r2SCAN ΔSCF on r2SCAN+rVV10 geometries gives a surface Cu atom (bonded to 9 Cu, and to Cl and Mo of the adsorbate; 0.1 Å above the adsorbate-free surface's top heavy atom) beside the adsorbed product of the step MoOCl4 → MoOCl3* + Cl* on clean Cu(111) (at a coverage of 1.14/nm²) (remark: its lab check passed, but had no case like this; may be in another magnetic state; the product may have lower forms) a Cu 2p3/2 binding energy (referenced to the Fermi level, calibrated to one measured line) of 932.51 eV, a binding energy offset of the copper 2p3/2 photoemission peak from the substrate's own peak of -0.29 eV, a ΔBE_initial(Cu 2p3/2) vs. substrate peak of -0.20 eV and a final-state (screening) contribution to the Cu 2p3/2 binding energy shift from the substrate line of -0.09 eV.